compound; case; method; remark; momentum-transport cross section for collisions at 100 eV [Å²]; momentum-transport cross section for collisions at 300 eV [Å²]; momentum-transport cross section for collisions at 1000 eV [Å²]; momentum-transport cross section for collisions at 3000 eV [Å²]
free pair of neutral beryllium and nitrogen atoms; lowest-energy electronic solution found, classical scattering integral over the repulsive part of the pair potential, energy as E_CM; scalar-relativistic ωB97M-V; not checked against measurements; 0.991; 0.418; 0.145; 0.0431
free pair of neutral krypton and rubidium atoms; lowest-energy electronic solution found, classical scattering integral over the repulsive part of the pair potential, energy as E_CM; scalar-relativistic MP2; not checked against measurements; 5.33; 3.04; 1.53; 0.803
an isolated pair of neutral Te and Ta atoms; lowest electronic state found, classical scattering by the repulsive part of the potential, by centre-of-mass energy; scalar-relativistic Hartree-Fock; not checked against measurements; 5.89; 3.73; 2.10; 1.18
free pair of neutral oxygen and tungsten atoms; lowest-energy electronic solution found, classical scattering integral over the repulsive part of the pair potential, energy as E_CM; scalar-relativistic LDA; not checked against measurements; 2.68; 1.71; 0.911; 0.445
free pair of neutral titanium and niobium atoms; lowest-energy electronic solution found, classical scattering integral over the repulsive part of the pair potential, energy as E_CM; scalar-relativistic CCSD(T); "not checked against measurements; less sure, as one determinant describes the pair poorly"; 3.75; 2.40; 1.32; 0.657
free pair of neutral carbon and niobium atoms; lowest-energy electronic solution found, classical scattering integral over the repulsive part of the pair potential, energy as E_CM; scalar-relativistic CCSD(T); not checked against measurements; 2.43; 1.45; 0.675; 0.294
free pair of neutral krypton and molybdenum atoms; lowest-energy electronic solution found, classical scattering integral over the repulsive part of the pair potential, energy as E_CM; scalar-relativistic ωB97M-V; not checked against measurements; 4.91; 3.05; 1.61; 0.842
free pair of neutral fluorine and mercury atoms; lowest-energy electronic solution found, classical scattering integral over the repulsive part of the pair potential, energy as E_CM; scalar-relativistic ωB97M-V; not checked against measurements; 3.37; 2.05; 1.06; 0.519